Computed values

| compound | space group | case | functional | remark | result |
|---|---|---|---|---|---|
| Pt$_3$PdSi$_4$ | Pm, #6 | +2.4% (100) biaxial strain | PBEsol | - | lattice constant a 5.457 Å; lattice constant b 3.652 Å; lattice constant c 6.101 Å; density 10.98 g/cm³; mean distance to the nearest neighbour 2.424 Å; shortest distance from Pd to its first shell of neighbours 2.421 Å |
| Sc2Y2AlN5 | R3m | - | PBEsol | doubtful: the gap is so narrow that the bands may be crossed or inverted | calculated smallest direct gap 0.999 eV |